[WC] TiMoSi2 (space group P-6m2): heat of formation = -0.42 eV per atom
[PBEsol] Ni2Cu2AlIn (space group P3m1, trigonal), superlattice period 1 + 1: heat of formation = 0.08 eV per atom
[MACE-MPA-0+D3(BJ) (machine-learned potential)] InSe, nanosheet: heat of formation = -0.44 eV per atom
[PBE] Y2HfTiC8 (space group Pmmm), 1 + 1 superlattice (remark: doubtful: it includes the strain energy of another functional's geometry): heat of formation = 0.18 eV per atom
[PBE] W2SiGe (space group Pmm2, orthorhombic): heat of formation = 0.08 eV per atom
[vdW-DF2] Sb2TaNbC4 (space group P3m1, trigonal), superlattice period 2 + 2 (remark: doubtful: it includes the strain energy of another functional's geometry): heat of formation = 0.54 eV per atom
[PET-OMAD-S+D3(BJ) (machine-learned potential)] Mo2W2S4Se3Te (space group Pm), 2 + 2 superlattice: heat of formation = -0.77 eV per atom
[rSCAN] Cu2Sb-type MnAlGe (space group P4/nmm) (remark: doubtful: it includes the strain energy of another functional's geometry): heat of formation = -0.21 eV per atom
[LDA+SOC] TiNbMo2 (space group C2/m, monoclinic) (remark: doubtful: it includes the strain energy of another functional's geometry): heat of formation = -0.06 eV per atom
[PET-MAD-S 1.6 (machine-learned potential)] HfZrCN (space group P3m1, trigonal), superlattice period 4 + 4: heat of formation = -1.41 eV per atom
[PBE+D3(BJ)] VSnSe4 (space group P2/m, monoclinic): heat of formation = -0.45 eV per atom
[PET-OMat-S (machine-learned potential)] Co4Mn2TiSb (space group P4/nmm, tetragonal), superlattice period 2 + 2: heat of formation = -0.20 eV per atom